DFT results

| crystal | case | theory | remark | result |
|---|---|---|---|---|
| freestanding (0001)-oriented film of wurtzite AlN (P63mc, 2 cation layers thick) | 2×2 cell, with 3 × (OH⁻ added on the positive face and H⁺ added on the negative face) per 33 Å² cell, faces named by its polarization as cut | r2SCAN on r2SCAN+rVV10 geometries | not checked against measurements; the film left that phase as it relaxed, and what it became depends on the search; the phase may yet survive in DFT; sensitive to the arrangement of H | vacuum level difference between the polar faces (positive minus negative) 0.60 eV |
| the 180° domain wall on (100) in polar orthorhombic (Pca21) Hf0.5Zr0.5O2 | with the tetragonal pattern kept and the polar layers shifted by half a cell, cations ordered in planes that alternate along c, at -2% biaxial strain across the polar axis | r2SCAN+rVV10 | not checked against measurements | computed E_g (of a single domain, on the supercell's k-mesh) 4.53 eV; computed E_g (with the walls, on the supercell's k-mesh) 4.45 eV; valence band edge relative to the single-domain value 0.05 eV; CBM relative to the single-domain CBM -0.02 eV |
| anatase-type TiO₂ doped with 1 Ti-site In and 1 O-site F per 8 formula units | lowest arrangement found, stress-free, space group Cmm2 | r2SCAN+rVV10 | not checked against measurements | average length of the bonds to titanium 1.936 angstrom; shortest Ti bond length 1.862 angstrom; effective number of nearest neighbors around Ti 5.8; largest Ti displacement magnitude u_max from ideal positions 0.23 angstrom; average length of the bonds to indium 2.140 angstrom; shortest In bond length 2.041 angstrom |
| aluminum–niobium neutral-atom pair in isolation | Φ = V/V_C, with V_C the bare-nucleus Coulomb repulsion, lowest electronic state found | scalar-relativistic r2SCAN | not checked against measurements | V(r)/[Z₁Z₂e²/(4πε₀r)] at a separation of 0.2 Å 0.258; V(r)/[Z₁Z₂e²/(4πε₀r)] at a separation of 0.25 Å 0.198; V(r)/[Z₁Z₂e²/(4πε₀r)] at a separation of 0.3 Å 0.155; V(r)/[Z₁Z₂e²/(4πε₀r)] at a separation of 0.35 Å 0.124; V(r)/[Z₁Z₂e²/(4πε₀r)] at a separation of 0.4 Å 0.102; V(r)/[Z₁Z₂e²/(4πε₀r)] at a separation of 0.45 Å 0.0847 |
| pristine RuAl (110) facet | N atom (bonded to 2 C and Ti; N-C 1.45 Å, N-Ti 1.99 Å) of intact adsorbed Ti(NMe2)4, adsorption density 1.00 nm⁻² | RPBE ΔSCF on r2SCAN+rVV10 geometries | not checked against measurements; the hole is probably overscreened in this small cell; a charge-transfer final state, so the main line may lie higher | ΔE_B(N 1s) vs. gas-phase Ti[N(CH3)2]4 (N bonded to 2 C and Ti) after adding Φ of the adsorbate-free surface to the Fermi-referenced E_B -0.51 eV |
| uncovered (111) face of copper | surface Cu atom (bonded to 9 Cu, and to I of the adsorbate; level with the adsorbate-free surface's top heavy atom; one of 6 alike) beside reacted I2 (split into 2 × I (on Cu)), adsorption density 1.14 nm⁻² | RPBE ΔSCF on r2SCAN+rVV10 geometries | its lab check passed, but had no case like this; other products may be lower | Cu 2p3/2 binding energy (referenced to the Fermi level, calibrated to one measured line) 932.70 eV; Cu 2p3/2 relative binding energy (substrate line set to zero) -0.11 eV |
| aqueous cleavage of the Si-O bond of Si(OH)2-O in the ring Si(OH)2O(Si(OH)2O)2 (a cluster model of strained SiO2) by HF with H3O⁺ | associative mechanism, 3 additional explicit waters, preformed etchant complex at 1 mol/L | ωB97M-V/C-PCM//B3LYP-D4 | this method missed its lab check | reactant-complex free energy at 25 °C, referenced to the free reactants 13.8 kJ mol⁻¹; free energy of TS1 (Si–F formation with H transfer) relative to the isolated reactants at 25 °C 50.8 kJ mol⁻¹; free-energy difference at 25 °C (first intermediate, an adduct, minus separated reactants) 33.4 kJ mol⁻¹; ΔG of the second intermediate vs. separated reactants (adduct, 25 °C) 35.7 kJ mol⁻¹; ΔG‡ for Si-O bond cleavage via TS3 measured from the separated reactants at 25 °C 34.3 kJ mol⁻¹; G(product complex) − G(separated reactants) at 25 °C -2.9 kJ mol⁻¹ |
| non-crystalline In–Ga–Zn oxide with [In]:[Ga]:[Zn] = 10:1:1 | 12 O atoms (those within 4 Å of the defect) at an O vacancy holding one H (charge +1; as H on metal; the missing O was bonded to 2 In, 1 Ga and 1 Zn; nearest metals In at 2.1 Å, Zn at 2.2 Å, In at 2.2 Å, Ga at 2.4 Å and In at 3.6 Å) | r2SCAN | not checked against measurements; a learned potential made the glass; without the cell's charged background, about 0.2 eV higher per unit of positive charge | average initial-state O 1s core-level binding energy shift relative to the same atoms in the defect-free structure 0.18 eV |